Calculated properties

rev-vdW-DF2 run on cyclo[C(C)CCHCHCHCH](ads) on Mo(110) finished: minimum adsorbate–surface C–Mo distance = 2.08 Å, max. C-C bond length (adsorbate) = 1.48 Å